{"compound": "the reaction CCH2CH2C* + O* → CCH2CHC* + OH* on Ru(0001)", "method": "RPBE//rev-vdW-DF2", "remark": "not checked against measurements", "reaction energy relative to isolated adsorbed species, without coadsorbate interactions [eV]": 0.64}
{"compound": "splitting of surface-bound HCl into adsorbed chlorine and hydrogen atoms on Mo(321)", "method": "rev-vdW-DF2", "remark": "not checked against measurements", "reaction energy relative to isolated adsorbed species, without coadsorbate interactions [eV]": -2.77}